First-principles data

- Sr2ZnO3 [Pnma, No. 62], holes: HSE06 + spin-orbit coupling highest power factor over relaxation time (300 K) 10 ×10¹⁰ W/(m K² s), highest power factor over relaxation time (600 K) 19 ×10¹⁰ W/(m K² s)
- La2IrCu [P4/mmm], 193Ir Mössbauer spectrum: r²SCAN quadrupole splitting (Ir) -0.34 mm/s, field gradient Vzz (Ir) -2.20 ×10²¹ V/m², field gradient's asymmetry (Ir) 0.00
- LaSnF7 [P21/c], electrons: HSE06 + spin-orbit coupling Seebeck coefficient at 600 K (doping 1e+21 per cm³) -30 μV/K
- Pt4GaGe [P4/mmm]: r²SCAN field gradient Vzz (Pt) 2.10 ×10²¹ V/m², field gradient's asymmetry (Pt) 0.81